DFT results

- Sr3MnTi2O9 (space group P-3m1, no. 164): r2SCAN+U mean Bader basin volume (Sr) 15.2 Å³, mean Bader basin volume (Mn) 6.5 Å³, mean Bader basin volume (Ti) 6.6 Å³, mean Bader basin volume (O) 12.1 Å³
- Zr11Co4Cu9 (space group Cmmm, no. 65): r2SCAN states at the Fermi level per eV per atom of its element (Zr 4d) 1.00, states at the Fermi level per eV per atom of its element (Co 3d) 0.65, states at the Fermi level per eV per atom of its element (Cu 3d) 0.13